DFT results

AlGaPAs (R3m); SCAN0; volume: 21.2 Å³ per atom
NiCoZr2 (P21/m); r²SCAN; volume: 16.3 Å³ per atom
Ga2In2P3Sb (Amm2); PBEsol+D3(BJ); volume: 24.0 Å³ per atom
MoPAs (Cmc21), biaxially strained by -2.25% in the (001) plane; LDA; volume: 14.9 Å³ per atom
ordered Ca0.25Sr0.75S (P4/mmm); r²SCAN; volume: 26.6 Å³ per atom
AlHg2CuSe4 (I-4); r²SCAN; volume: 25.2 Å³ per atom
Rb2PbZnF6 (Fm-3m); BEEF-vdW; volume: 18.9 Å³ per atom
B3N2P (Imm2), +2.4% biaxial strain in the (100) plane; BLYP; volume: 8.5 Å³ per atom